Q: What does r2SCAN give for CH4 (space group I-43m) (at 1 GPa)?
A: The mean electron effective mass is 0.61 m_e.

Q: What does AM05 give for Mg₃ZnGa₂P₂N₈ (space group P1, No. 1)?
A: The mean electron effective mass is 0.32 m_e.

Q: What does mBJ give for γ-tellurium dioxide (space group P2₁2₁2₁, No. 19)?
A: The mean electron effective mass is 0.82 m_e.

Task: estimate the r²SCAN+D3(BJ) result for C6H8O4 (space group P-1) (remark: doubtful).
Answer: mean electron effective mass 3.73 m_e

Q: What does PBEsol give for CsCoS₂ (space group R3m, No. 160) (keeping the CsIrS₂ lattice)?
A: The mean electron effective mass is 0.59 m_e.

Q: What does rev-vdW-DF2 give for Ag₂Bi₂ZrO₄Se₂ (space group I4/mmm, No. 139)?
A: The mean electron effective mass is 0.23 m_e.

Q: What does LDA give for Sr3In2O5Se (space group P4/mmm)?
A: The mean electron effective mass is 0.19 m_e.

Q: What does PBEsol give for lithium orthotantalate (space group Pmn2₁, No. 31) (at 2.5 GPa)?
A: The mean electron effective mass is 1.04 m_e.

Q: What does HSE06 give for CsYCdCl6 (space group P312)?
A: The mean electron effective mass is 0.71 m_e.

Q: What does PBEsol give for LaLuO3 (space group P3m1) (-1.5% uniaxial strain along [11-20]) (remark: doubtful)?
A: The mean electron effective mass is 1.10 m_e.

Task: estimate the TASK result for C₁₈H₁₆S₂ (space group P2₁/c, No. 14) (at 4.5 GPa).
Answer: mean electron effective mass 2.39 m_e

Q: What does r²SCAN+D3(BJ) give for C₅₀H₄₈N₆Se₂ (space group P-1, No. 2)?
A: The mean electron effective mass is 2.57 m_e.

Q: What does HSE06 give for BaSrSn₂Se₄ (space group P2/m, No. 10)?
A: The mean electron effective mass is 0.24 m_e.

Q: What does HSE06+D3(BJ) give for perfluoronaphthalene (C₁₀F₈) (remark: doubtful: the k-points may have missed a band edge, or a crossing of bands)?
A: The mean electron effective mass is 8.29 m_e.

Task: estimate the r2SCAN result for K₂CdCl₄ (space group C2/m, No. 12).
Answer: mean electron effective mass 0.46 m_e

Q: What does r²SCAN+D3(BJ) give for chlorine (space group Cmce, No. 64) (at 3 GPa) (remark: doubtful)?
A: The mean electron effective mass is 8.08 m_e.

Task: estimate the r2SCAN result for ordered Zr₀.₇₅Hf₀.₂₅O₂ (space group Pmm2, No. 25) (strained +3% in shear between [100] and [010]).
Answer: mean electron effective mass 0.85 m_e

Q: What does PBEsol give for SnCl₂F (space group I4/mmm, No. 139) (at 2 GPa)?
A: The mean electron effective mass is 0.25 m_e.

Task: estimate the PBEsol result for LiLuH₄ (space group I4₁/a, No. 88).
Answer: mean electron effective mass 0.48 m_e

Q: What does HSE06+D3 give for C8H4N2S2 (space group P21/c) (remark: doubtful)?
A: The mean electron effective mass is 3.72 m_e.

Q: What does PBEsol give for Cu₃AgCd₂Si₂O₄Te₄ (space group C2, No. 5)?
A: The mean electron effective mass is 0.25 m_e.

Q: What does r²SCAN+rVV10 give for K7AgO4 (space group Imm2)?
A: The mean electron effective mass is 0.44 m_e.

Task: estimate the HSE06 result for alpha-silver gallium oxide (space group R-3m, No. 166) (+1.6% [0001] uniaxial strain).
Answer: mean electron effective mass 0.34 m_e

Q: What does r2SCAN give for Pb₄MgS₅ (space group I4, No. 79)?
A: The mean electron effective mass is 0.26 m_e.

Task: estimate the LDA result for carbon dioxide (space group P4₂/mnm, No. 136) (at 1 GPa).
Answer: mean electron effective mass 1.08 m_e

Task: estimate the MS0 result for In₂GaB₂N₅ (space group R3m, No. 160).
Answer: mean electron effective mass 0.17 m_e

Q: What does LDA give for ilmenite-type zinc metastannate (space group R-3, No. 148) (-1% [0001] uniaxial strain)?
A: The mean electron effective mass is 0.18 m_e.

Q: What does HLE17 give for CaHfN₂ (space group P4/nmm, No. 129) (remark: doubtful)?
A: The mean electron effective mass is 0.42 m_e.

Task: estimate the PBEsol result for ferroelectric LiTaO3 (space group R3c) (+2.25% shear strain between [0001] and [11-20]).
Answer: mean electron effective mass 0.87 m_e

Task: estimate the r²SCAN+D3(BJ) result for C₃BrN (space group P2₁/m, No. 11) (at 3 GPa).
Answer: mean electron effective mass 0.80 m_e

Q: What does LDA give for C₄H₆Cl₁₀Si₄ (space group P-1, No. 2)?
A: The mean electron effective mass is 0.76 m_e.

Task: estimate the r2SCAN result for antiperovskite Sr₃GeO (space group Pnma, No. 62).
Answer: mean electron effective mass 0.19 m_e